Simulation summary

| Formula | Symmetry | Case | Functional | Remark | Result |
|---|---|---|---|---|---|
| hydrolysis of the Sn–O bond in the SnO₂ cluster model Sn(OH)₃-OSn(OH)₃ by H2O in aqueous solution | - | 3 further explicit waters, in pure water, hydrolysis | PBE0-D3(BJ)/SMD//B3LYP-D4 | this method missed its lab check; includes the metal's uptake of water; the metal may hold too few waters; forms with a further bridge, which can be much lower, were left out | Gibbs energy change ΔG for forming the prereaction complex from the separated reactants at 25 °C -75.3 kJ/mol; G(TS) − ΣG(isolated reactants) for Sn–O bond cleavage at 25 °C -31.2 kJ/mol; ΔG of the product complex vs. separated reactants (25 °C) -46.3 kJ/mol |
| an As dangling bond (backed by three Ga) with O in place of the As near the interface of HfO2 on GaAs(110) | - | 1.1 Å into the GaAs from interface 2, the lower (110) face of GaAs against HfO2 | r2SCAN | one site in one model; a metastable level in HSE06; the defect moves or rebonds away from this site; includes a wider rearrangement of the stack; the carrier is trapped on other atoms nearby; the same calculation in HSE06 missed its lab check | thermodynamic charge-state transition energy (-1/-2) from the valence band top of GaAs 0.08 eV |
| boron-doped amorphous silica (4 B per 15 Si, Si₃₀B₈O₇₂ supercell) | - | one He atom, at one cell's bottleneck, in a ring of 8 Si, 2 B and 10 O atoms, centred 2.48 Å from the nearest atom of the undisturbed glass, closest contact He to O 2.55 Å | rev-vdW-DF2 on r²SCAN+rVV10 geometries | not checked against measurements; the glass is a bond-switching model | activation energy for permeation, from the gas phase to the top of the easiest path through the glass 0.10 eV; Ea for diffusion (highest transition state on the easiest route through the glass vs. the most stable site) 0.16 eV |
| initially bare bixbyite Y2O3(111), after adsorbing 1.5 HBr per nm² | - | removal of one surface atom as H2O(g), 1.94 nm² cell | r²SCAN+rVV10 | not checked against measurements; an upper bound | energy cost of removal at the easiest site found, with any ligands abstracted from the surface 3.51 eV |
| a-InGaZnO (In:Ga:Zn = 1:3:6) | - | O atom (bonded to 1 In, 2 Ga and 1 Zn; 3.91 Å from the defect) at interstitial H (charge -1; as H on metal; nearest metals Zn at 1.6 Å, Zn at 1.8 Å, Ga at 2.5 Å, Zn at 3.1 Å and Zn at 3.3 Å) | r2SCAN | not checked against measurements; a learned potential made the glass; usually not the lowest form at this charge; without the cell's charged background, about 0.2 eV higher per unit of positive charge; with the core hole its sign may differ | initial-state O 1s core-level binding energy shift relative to the O average in the defect-free film -0.33 eV; initial-state O 1s core-level binding energy shift relative to the same atom in the defect-free structure -0.31 eV |
| antiferrodistortive strontium titanate | - | substitutional chromium impurity at the titanium site, charge +1, spin 1/2, about C1 symmetry, nucleus: O with 1 Ti at 1.83 Å, 1 Cr at 2.11 Å and 4 Sr at 2.70 to 2.77 Å, 2.11 Å from the atom with the most spin | HSE06 | some of the distortion may be the host's own | ¹⁷O A_iso -1.15 MHz; uniaxial hyperfine constant b of the oxygen-17 nucleus (A∥ = a + 2b) -1.67 MHz; ¹⁷O quadrupolar coupling constant CQ -1.89 MHz; EFG asymmetry parameter η 0.26; net unpaired spin inside the atomic Voronoi polyhedron 0.008 electrons; PAW-sphere p spin population of the atom 0.002 electrons |
| a-SiO₂ with OH coverage of 4.1 nm⁻² | - | intact adsorbed SiMe3(OH), coverage 0.69 per nm² | r²SCAN on r²SCAN+rVV10 geometries | one small patch, and a learned potential made the glass; the surface is metastable, as it has a lower form | ΔVL on adsorption with respect to the adsorbate-free substrate -0.10 eV |
| hydroxylated α-Al2O3(1-102), with 4.1 terminal OH and 4.1 bridging OH per nm² | - | ordered monolayer of the silanetriol C10H7F17O3Si (O-H* + R-Si(OH)3 → O-Si(OH)2R* + H2O, R = 1H,1H,2H,2H-perfluorodecyl), 2.74 molecules per nm², 2 per cell | optB88-vdW on rev-vdW-DF2 geometries | this kind of calculation missed its lab check; such changes were mostly too negative; the silanes aren't cross-linked | work function shift ΔΦ on coating (vacuum-level step, excluding band bending) 0.93 eV |
| anatase (titanium dioxide) | - | substitutional chromium impurity at the titanium site, net spin 1 μB at charge +3 and 2 μB at charge +2 | r2SCAN | the same atoms are lower as another defect; the spin is unsure; a lower electronic state was found; the host also self-traps holes; such energies were too low in their lab check | vertical photoionization energy for hole emission from charge state +3 1.43 eV |
| Br-covered Si(001)-2×1 | - | neutral N atom on Si's site, 2.36 nm² cell | r²SCAN+rVV10 | this method missed its lab check; includes a rearrangement of the surface; other bonds change too; the dopant has lost some of that site's bonds | ΔE_seg (L9 → L1, surface layer), <0 favourable -0.77 eV |
| the aqueous cleavage of the Si-Ge bond of Si(GeH3)(SiH3)(OH)-GeH3 (a cluster model of SiGe) by HF2⁻ | - | 3 further explicit waters, etchant at 1 mol/L, associative path | ωB97M-V/SMD//B3LYP-D4 | this method missed its lab check; no saddle was found, so a constrained structure stands in for it | ΔG(isolated reactants → transition state 2) for cleavage of the Si–Ge bond at 25 °C 53.1 kJ/mol |
| aqueous cleavage of the Hf-O bond of Hf(OH)3-OAl(OH)2(H2O) (a cluster model of doped or mixed HfO2) by water | - | 3 further explicit waters, in pure water, hydrolysis | B3LYP-D4/C-PCM | this method missed its lab check; the metal has fewer neighbors than in many solids, so may react far more easily than its film; the metal may hold too few waters; ωB97M-V's barriers on metals are below measured ones; forms with a further bridge, which can be much lower, were left out | Gibbs free energy increase at 25 °C between the two points that define the ωB97M-V barrier 59.6 kJ/mol |
| cubic ordered In₀.₂₅Al₀.₇₅As | P-43m | substitutional magnesium impurity at the aluminum site, an ordered alloy | r2SCAN | - | QTAIM charge of the Mg atom with the defect in the 0 charge state 1.59 e; QTAIM charge of the Mg atom with the defect in the -1 charge state 1.60 e |
| As-doped ZnO (P63mc, 6.25% of Zn sites substituted, 2.6×10²¹ cm⁻³) | - | periodic array of neutral dopants, at the undoped r2SCAN lattice, site symmetry m, no spin-orbit coupling | TASK on r²SCAN geometries | not checked against measurements | fraction of spectral weight remaining in the unfolded band at the Fermi surface (FS) 55 %; proportion of the band's wavefunction weight on As sites at E = EF 10 %; replaced-atom character of the undoped band at the Fermi surface 2.7 % |
| 4H-silicon carbide | P6₃mc | carbon-site vacancy next to a substitutional scandium impurity at the silicon site, 4H polytype, charge -2, spin 1/2, on the hexagonal site of C and the quasi-cubic site of Si, about Cs symmetry, nucleus: Si with 3 C at 1.90 to 1.95 Å, 2.73 Å from the atom with the most spin, mean of 2 alike | PBEsol on HSE06 geometries | - | net unpaired spin inside the atomic Voronoi polyhedron 0.189 electrons |
| m-zirconia | - | substitutional gallium impurity at the zirconium site next to a substitutional fluorine impurity at the oxygen site, in its lowest form at each charge | HSE06 | not checked against measurements | V_rel (q = 0) -1.2 Å3; biaxial strain coefficient of the formation energy, (001) plane, tensile strain positive, charge state q = 0 84 meV/%; strain derivative of the defect formation energy under uniaxial tension along [100], charge state 0 7 meV/% |